Crystal & Case & Method & Remark & Result \\
\hline
bare (100) face of TiN & reaction SiMe2(nOct)(NMe2) → SiMe2(nOct)* + NMe2* (SiMe2(nOct)(NMe2) = (dimethylamino)dimethyl(octyl)silane), A = 1.78 nm² per cell & optB88-vdW//r2SCAN+rVV10 & r2SCAN+rVV10 missed its lab check on barriers & transition-state energy (relative to the separated reactants) -0.34 eV \\
bare W(110) & tetrakis(dimethylamido)zirconium adsorbed on a full inhibitor layer of aniline (bound by aniline → C6H6N* + ½ H2; 2.7 per nm²), less one molecule per cell,, 1.48 nm² cell & r2SCAN+rVV10 & not checked against measurements; its electronic state is in doubt & molecular adsorption energy (negative if bound) -1.04 eV \\
a-HfO$_{2}$ with an OH site density of 6.7 sites/nm² & reaction [C2H2N3]* + HfCp(NMe2)3 → NMe2* + [C2H2N3]Hf(C5H5)(NMe2)2* (HfCp(NMe2)3 = (cyclopentadienyl)tris(dimethylamido)hafnium) at a full inhibitor layer of 1,2,4-triazole (bound by triazole + OH* → C2H2N3* + H2O; 4.2 per nm²), 1.19 nm² surface unit cell, gas-phase pressure of 10 Pa & transition-state theory on r2SCAN+rVV10 & not checked against measurements; an unconfirmed saddle; one patch of a glass that a learned potential made; with estimated vibrations & Arrhenius activation energy of the reaction from the adsorbed state (250 °C) 2.02 eV; log10 of the prefactor of the reaction from the adsorbed state in s⁻¹ (250 °C) 13.1; log10 of the rate constant of the reaction from the adsorbed state in s⁻¹ (250 °C) -6.3; log10 of the reverse rate constant in s⁻¹ (250 °C) -1.8; log10 of the forward rate per site in s⁻¹, ignoring the reverse reaction (250 °C) -17.4 \\
hydroxylated monoclinic ZrO2(-111), with 4.5 bridging OH per nm² & reaction [C6H5N]H* + Zr(NMe2)4 → [C6H5N]Zr(NMe2)3* + HNMe2 (Zr(NMe2)4 = tetrakis(dimethylamido)zirconium) at a full inhibitor layer of aniline (bound by aniline + OH* → C6H6N* + H2O; 2.3 per nm²), less one molecule per cell,, 1.33 nm² cell & r2SCAN+rVV10 & - & reacting H-N distance at the transition state (shorter of two) 1.27 Å; reacting H-N distance at the transition state (longer of two) 1.37 Å; reacting Zr-N distance at the transition state (shorter of two) 2.33 Å; reacting Zr-N distance at the transition state (longer of two) 2.40 Å \\